DFT results

compound & case & theory & remark & result \\
\hline
amorphous indium-gallium oxide (2:1 In:Ga) & Ga atom (bonded to 4 O; 3.44 Å from the defect) at an O vacancy with one H 2.6 Å away (charge -1; as H on metal; the missing O was bonded to 2 In and 1 Ga; the metals nearest to the vacant site are In at 1.4 Å, In at 1.9 Å, Ga at 2.2 Å, In at 3.4 Å and In at 3.4 Å) & r2SCAN meta-GGA & not checked against measurements; a learned potential made the glass; metals trap two of the electrons, and in HSE06 such forms are almost never as stable as charge +1; without the cell's charged background, about 0.2 eV higher per unit of positive charge; with the core hole its sign may differ & initial-state Ga 1s binding-energy shift (relative to its element's mean in the defect-free film) -0.17 eV; initial-state Ga 1s binding-energy shift (relative to the same atom without the defect) -0.01 eV \\
In-Ga-Zn oxide (amorphous, 1:2:1 metal atomic ratio) & Ga atom (neighbours O at 1.81, 1.83, 1.83 and 1.89 Å; nearest metal Ga at 3.04 Å), non-defective cell, melt-quench realization 6 & r2SCAN meta-GGA & not checked against measurements; a learned potential made the glass & initial-state Ga 1s binding-energy shift (relative to its element's mean in the defect-free film) 0.22 eV \\
In-Ga-Zn oxide (amorphous, 1:4:1 metal atomic ratio) & Ga atom (neighbours O at 1.81, 1.82, 1.86 and 1.89 Å; nearest metal Zn at 2.92 Å; 2.44 Å from the defect) at interstitial H (charge +1; as a hydroxyl; nearest metals Ga at 2.4 Å, In at 2.7 Å, Ga at 3.0 Å, Zn at 3.1 Å and Ga at 3.4 Å) & r2SCAN meta-GGA & not checked against measurements; a learned potential made the glass; without the cell's charged background, about 0.2 eV higher per unit of positive charge; with the core hole its sign may differ & initial-state Ga 1s binding-energy shift (relative to its element's mean in the defect-free film) 0.04 eV; initial-state Ga 1s binding-energy shift (relative to the same atom without the defect) 0.57 eV \\
amorphous In-Ga-Zn oxide (In:Ga:Zn = 2:3:1) & Ga atom (with a share of the trapped electrons; neighbours O at 1.91, 1.92 and 2.09 Å; nearest metal In at 2.82 Å; 2.26 Å from the defect) at an O vacancy holding one H (charge -1; as H on metal; the missing O was bonded to 1 In, 1 Ga and 1 Zn; nearest metals In at 1.8 Å, Zn at 2.1 Å, Ga at 2.3 Å, In at 3.2 Å and In at 3.3 Å) & r2SCAN meta-GGA & not checked against measurements; a learned potential made the glass; it may ionize in a larger cell; metals trap two of the electrons, and in HSE06 such forms are almost never as stable as charge +1; includes a lasting rearrangement of the glass; without the cell's charged background, about 0.2 eV higher per unit of positive charge; with the core hole its sign may differ & initial-state Ga 1s binding-energy shift (relative to its element's mean in the defect-free film) 0.15 eV; initial-state Ga 1s binding-energy shift (relative to the same atom without the defect) -0.20 eV \\